Calculated properties

Crystal & Symmetry & System & Theory & Third- to second-order force ratio F$_{3}$/F$_{2}$ in percent at classical thermal displacements & Percentage share of four-phonon interactions in the scattering of heat-conducting phonons & Coherences' conductivity κ$_{C}$ as a percentage of total lattice thermal conductivity \\
\hline
Bi$_{4}$Se$_{3}$S$_{3}$ & Pmc2$_{1}$ & T = 300 K & r²SCAN+rVV10 & 19 & 9 & 18 \\
Ba$_{5}$B$_{4}$TeO$_{14}$ & P4/mnc & T = 300 K & DFT-r2SCAN & 14 & 25 & 39 \\